Within DFT-PBEsol, Na2Li2OSe (R3m) (at 3 GPa) (remark: doubtful) is found to have a minimum distance from Se to its nearest neighbors of 2.609 Å.

Ga₂S₂Se (P3̄m1) was studied in PBE+D3(BJ) (remark: doubtful), where its minimum distance from Se to its nearest neighbors equals 2.313 Å and its maximum first-shell bond length around selenium equals 2.313 Å.